Calculated properties

[PBEsol] Ga3Al2N3Sb2 (Cm): D(E) averaged from about 0.2 eV below to about 0.2 eV above EF = 0.103 states/eV per atom
[HSEsol] TiNiCu₄Al₂ (Pmmm), (010)-plane biaxial strain: +2%: D(E) averaged from about 0.2 eV below to about 0.2 eV above EF = 0.420 states/eV per atom
[TM] CeOF (P63/mmc): D(E) averaged from about 0.2 eV below to about 0.2 eV above EF = 1.923 states/eV per atom, DOS spin polarization near EF = 100 %, highest spin moment of any atom = 0.960 Bohr magnetons
[PBEsol] LaNi2Ga (P63/mmc): D(E) averaged from about 0.2 eV below to about 0.2 eV above EF = 0.731 states/eV per atom
[r²SCAN] CrTi2NbN4 (R3m), on the lattice of CrV2NbN4: D(E) averaged from about 0.2 eV below to about 0.2 eV above EF = 0.381 states/eV per atom, DOS spin polarization near EF = 3.92 %, highest spin moment of any atom = 2.610 Bohr magnetons
[PBEsol] Ti₅AgIn₄ (P4/mmm): D(E) averaged from about 0.2 eV below to about 0.2 eV above EF = 0.870 states/eV per atom
[r²SCAN] FeRhPdMn (I-4m2), at 9 GPa (remark: doubtful: it relaxed to a cell whose proportions differ from the given one's by over 8%): D(E) averaged from about 0.2 eV below to about 0.2 eV above EF = 0.420 states/eV per atom, average Fermi velocity = 4.746 10⁵ m/s, DOS spin polarization near EF = 21.93 %, highest spin moment of any atom = 3.944 Bohr magnetons
[r²SCAN] RuRhCo6 (Pmm2), +2% biaxial strain in the (001) plane: D(E) averaged from about 0.2 eV below to about 0.2 eV above EF = 0.975 states/eV per atom, DOS spin polarization near EF = -34.83 %, highest spin moment of any atom = 1.929 Bohr magnetons
[r²SCAN] Ti₅Al (Cmmm), (001)-plane biaxial strain: -0.8% (remark: doubtful: the average over energy may be far from the value at the Fermi level itself, and can even change the other way): D(E) averaged from about 0.2 eV below to about 0.2 eV above EF = 1.185 states/eV per atom
[LDA] Ta (Fm-3m): D(E) averaged from about 0.2 eV below to about 0.2 eV above EF = 1.201 states/eV per atom, average Fermi velocity = 5.887 10⁵ m/s, structural energy difference relative to the Pm3̄n form = 230.6 meV per atom
[r²SCAN] BaTi₂HfO₆ (P4/mmm): D(E) averaged from about 0.2 eV below to about 0.2 eV above EF = 0.471 states/eV per atom
[r²SCAN] Ti4MoWNi2 (P4/mmm): D(E) averaged from about 0.2 eV below to about 0.2 eV above EF = 0.884 states/eV per atom, polycrystalline shear modulus in the Voigt-Reuss-Hill approximation = 55.77 GPa, Hill Young's modulus EH = 151.3 GPa, elastic tensor component C11 = 263.3 GPa, elastic tensor component C12 = 160.3 GPa, elastic tensor component C13 = 113.1 GPa
[r²SCAN] Mo₂GaC MAX phase (P6₃/mmc), under uniaxial strain of +1.5% in the [112̄0] direction: D(E) averaged from about 0.2 eV below to about 0.2 eV above EF = 0.542 states/eV per atom, strain energy = 1.508 meV per atom, uniaxial stress σ (positive in tension) = 2.785 GPa
[PBEsol] Ta3B4 (Immm), +1.5% uniaxial strain along [001]: D(E) averaged from about 0.2 eV below to about 0.2 eV above EF = 0.259 states/eV per atom, strain energy = 3.530 meV per atom, uniaxial stress σ (positive in tension) = 7.296 GPa
[HSE06+D3(BJ)] HfNbPtS₆ (P3m1), (0001)-plane biaxial strain: -1.5%: D(E) averaged from about 0.2 eV below to about 0.2 eV above EF = 0.179 states/eV per atom
[LDA] Sc5Zn4Al (P4/mmm): D(E) averaged from about 0.2 eV below to about 0.2 eV above EF = 0.867 states/eV per atom
[WC] Sn₂C₃ (R3m), pressurized to 2 GPa: D(E) averaged from about 0.2 eV below to about 0.2 eV above EF = 0.170 states/eV per atom
[LDA (VWN)] Fe₂CrCSn (P4/mmm): D(E) averaged from about 0.2 eV below to about 0.2 eV above EF = 1.024 states/eV per atom, DOS spin polarization near EF = -20.20 %, highest spin moment of any atom = 1.034 Bohr magnetons
[BEEF-vdW] RhCuIn₃ (I4mm): D(E) averaged from about 0.2 eV below to about 0.2 eV above EF = 0.434 states/eV per atom
[LDA] WSe₂ (R3̄m): D(E) averaged from about 0.2 eV below to about 0.2 eV above EF = 0.404 states/eV per atom
[HSE12s] YCuO₃ (R3̄c), (0001)-plane biaxial strain: -0.8%: D(E) averaged from about 0.2 eV below to about 0.2 eV above EF = 0.153 states/eV per atom, strain energy = 1.535 meV per atom, mean biaxial stress (tension positive) = -3.033 GPa
[vdW-DF3-opt1] Pd3In (Pm-3m), +1.6% uniaxial strain along [111], other dimensions held: D(E) averaged from about 0.2 eV below to about 0.2 eV above EF = 0.838 states/eV per atom, average Fermi velocity = 3.450 10⁵ m/s, strain energy = 3.066 meV per atom, uniaxial stress σ (positive in tension) = 3.914 GPa
[optB88-vdW] NiSi (C2/m): D(E) averaged from about 0.2 eV below to about 0.2 eV above EF = 0.321 states/eV per atom
[OFR2] Ir₂PbB₂ (I4/mmm), lattice parameters set to Ir₂GaB₂ values: D(E) averaged from about 0.2 eV below to about 0.2 eV above EF = 0.364 states/eV per atom